formula, case, theory, remark, result
free pair of neutral yttrium and osmium atoms, "lowest state found, E(AB) − E(A) − E(B)", scalar-relativistic PBE0, not checked against measurements, energy relative to the separated atoms at R = 0.8 Å 616.5 eV; energy relative to the separated atoms at R = 0.9 Å 370.2 eV; energy relative to the separated atoms at R = 1 Å 223.3 eV
an isolated pair of neutral Tc and Bi atoms, "lowest electronic state found, relative to the separate atoms", scalar-relativistic MP2, not checked against measurements, energy relative to the separated atoms at R = 1.1 Å 200.8 eV
free pair of neutral manganese and tantalum atoms, "lowest state found, E(AB) − E(A) − E(B)", scalar-relativistic r2SCAN, "not checked against measurements; lacks spin-orbit coupling, which matters here", energy relative to the separated atoms at R = 1.6 Å 0.428 eV; energy relative to the separated atoms at R = 1.8 Å -1.658 eV; energy relative to the separated atoms at R = 2 Å -2.066 eV
free pair of neutral sulfur and vanadium atoms, "lowest state found, E(AB) − E(A) − E(B)", scalar-relativistic LDA, not checked against measurements, energy relative to the separated atoms at R = 1.1 Å 38.46 eV; energy relative to the separated atoms at R = 1.2 Å 23.43 eV; energy relative to the separated atoms at R = 1.3 Å 13.19 eV; energy relative to the separated atoms at R = 1.4 Å 6.015 eV; energy relative to the separated atoms at R = 1.5 Å 1.178 eV; energy relative to the separated atoms at R = 1.6 Å -2.005 eV
free pair of neutral bromine and molybdenum atoms, "lowest state found, E(AB) − E(A) − E(B)", scalar-relativistic Hartree-Fock, not checked against measurements, energy relative to the separated atoms at R = 2.2 Å -1.277 eV
free pair of neutral argon and gold atoms, "lowest state found, E(AB) − E(A) − E(B)", scalar-relativistic MP2, not checked against measurements, energy relative to the separated atoms at R = 1.6 Å 11.74 eV; energy relative to the separated atoms at R = 1.8 Å 5.026 eV; energy relative to the separated atoms at R = 2 Å 2.212 eV; energy relative to the separated atoms at R = 2.2 Å 1.034 eV; energy relative to the separated atoms at R = 2.4 Å 0.508 eV; energy relative to the separated atoms at R = 2.6 Å 0.245 eV
free pair of neutral nitrogen and tungsten atoms, "lowest state found, E(AB) − E(A) − E(B)", scalar-relativistic LDA, not checked against measurements, energy relative to the separated atoms at R = 0.5 Å 766.1 eV; energy relative to the separated atoms at R = 0.6 Å 419.7 eV; energy relative to the separated atoms at R = 0.7 Å 234.5 eV
free pair of neutral calcium and krypton atoms, "lowest state found, E(AB) − E(A) − E(B)", scalar-relativistic MP2, "not checked against measurements; less sure, as one determinant describes the pair poorly", energy relative to the separated atoms at R = 1.1 Å 96.90 eV
an isolated pair of neutral N and Pb atoms, "lowest electronic state found, relative to the separate atoms", scalar-relativistic PBE0, not checked against measurements, energy relative to the separated atoms at R = 0.2 Å 9043.1 eV; energy relative to the separated atoms at R = 0.25 Å 5633.2 eV; energy relative to the separated atoms at R = 0.3 Å 3668.4 eV; energy relative to the separated atoms at R = 0.35 Å 2477.6 eV; energy relative to the separated atoms at R = 0.4 Å 1738.5 eV; energy relative to the separated atoms at R = 0.45 Å 1256.4 eV
free pair of neutral calcium and scandium atoms, "lowest state found, E(AB) − E(A) − E(B)", scalar-relativistic r2SCAN, not checked against measurements, energy relative to the separated atoms at R = 0.2 Å 8120.9 eV; energy relative to the separated atoms at R = 0.25 Å 5183.1 eV; energy relative to the separated atoms at R = 0.3 Å 3411.8 eV; energy relative to the separated atoms at R = 0.35 Å 2337.4 eV; energy relative to the separated atoms at R = 0.4 Å 1651.4 eV; energy relative to the separated atoms at R = 0.45 Å 1198.4 eV
free pair of neutral scandium and gold atoms, "lowest state found, E(AB) − E(A) − E(B)", scalar-relativistic MP2, not checked against measurements, energy relative to the separated atoms at R = 1.6 Å 8.983 eV; energy relative to the separated atoms at R = 1.8 Å 1.969 eV; energy relative to the separated atoms at R = 2 Å -1.118 eV; energy relative to the separated atoms at R = 2.2 Å -2.452 eV
free pair of neutral iodine and cesium atoms, "lowest state found, E(AB) − E(A) − E(B)", scalar-relativistic PBE0, not checked against measurements, energy relative to the separated atoms at R = 2.4 Å 0.444 eV; energy relative to the separated atoms at R = 2.6 Å -1.732 eV; energy relative to the separated atoms at R = 2.8 Å -2.878 eV
free pair of neutral arsenic and thallium atoms, "lowest state found, E(AB) − E(A) − E(B)", scalar-relativistic Hartree-Fock, "not checked against measurements; lacks spin-orbit coupling, which matters here", energy relative to the separated atoms at R = 1.8 Å 7.861 eV; energy relative to the separated atoms at R = 2 Å 3.246 eV; energy relative to the separated atoms at R = 2.2 Å 1.125 eV; energy relative to the separated atoms at R = 2.4 Å 0.138 eV
free pair of neutral phosphorus and chromium atoms, "lowest state found, E(AB) − E(A) − E(B)", scalar-relativistic CCSD(T), not checked against measurements, energy relative to the separated atoms at R = 0.2 Å 6984.4 eV; energy relative to the separated atoms at R = 0.25 Å 4474.6 eV; energy relative to the separated atoms at R = 0.3 Å 2965.8 eV; energy relative to the separated atoms at R = 0.35 Å 2009.6 eV; energy relative to the separated atoms at R = 0.4 Å 1410.7 eV; energy relative to the separated atoms at R = 0.45 Å 1023.9 eV
free pair of neutral titanium and bromine atoms, "lowest state found, E(AB) − E(A) − E(B)", scalar-relativistic Hartree-Fock, not checked against measurements, energy relative to the separated atoms at R = 0.25 Å 8281.0 eV; energy relative to the separated atoms at R = 0.3 Å 5409.1 eV; energy relative to the separated atoms at R = 0.35 Å 3749.9 eV; energy relative to the separated atoms at R = 0.4 Å 2621.0 eV; energy relative to the separated atoms at R = 0.45 Å 1833.1 eV; energy relative to the separated atoms at R = 0.5 Å 1321.6 eV
free pair of neutral zinc and arsenic atoms, "lowest state found, E(AB) − E(A) − E(B)", scalar-relativistic r2SCAN, not checked against measurements, energy relative to the separated atoms at R = 0.25 Å 10094.7 eV; energy relative to the separated atoms at R = 0.3 Å 6662.7 eV; energy relative to the separated atoms at R = 0.35 Å 4401.8 eV; energy relative to the separated atoms at R = 0.4 Å 3005.6 eV; energy relative to the separated atoms at R = 0.45 Å 2139.0 eV; energy relative to the separated atoms at R = 0.5 Å 1564.8 eV